Simulation summary

DFT (PBEsol) predicts that the tetragonal LaAgSb₂(100) surface (#129) (4.4 Å thick film) has a surface energy of 0.93 J/m2.